{"compound": "monoclinic HfO2", "space_group": "#14", "system": "point defect Nb_Hf, charge 0, spin 1/2, about C1 symmetry, nucleus: Nb with 7 O at 2.00 to 2.26 Å, part of the defect and with the most spin", "method": "PBEsol on HSE06 geometries", "net spin on the atom (in its Voronoi cell) [electrons]": 0.692}
{"compound": "diamond cubic Si", "space_group": "Fd-3m", "system": "interstitial Rh, charge +1, spin 1, about Td symmetry, nucleus: Si with 4 Si at 2.35 to 2.36 Å, 4.54 Å from the atom with the most spin, mean of 12 alike", "method": "PBEsol on HSE06 geometries", "remark": "not a gapped ground state in this method", "net spin on the atom (in its Voronoi cell) [electrons]": 0.017}
{"compound": "4H-SiC", "space_group": "P63mc", "system": "Be on Si's site next to Mg on Si's site, 4H polytype, charge -1, spin 1/2, on the hexagonal site of Si and the hexagonal site of Si, about C1 symmetry, nucleus: Si with 4 C at 1.84 to 1.91 Å, 1.87 Å from the atom with the most spin", "method": "r2SCAN on HSE06 geometries", "remark": "may be spin-contaminated", "net spin on the atom (in its Voronoi cell) [electrons]": 0.002}